At the PBE+D3(BJ) level, ZrPtSe<sub>4</sub> (P-3m1) (uniaxial [11-20] strain of -3%) shows a lattice constant a of 3.725 Å, a lattice constant c of 11.16 Å, a density of 7.605 g/cm³, a mean distance to the nearest neighbour of 2.589 Å, a shortest distance from Pt to its first shell of neighbours of 2.502 Å and a longest distance from Pt to its first shell of neighbours of 2.517 Å.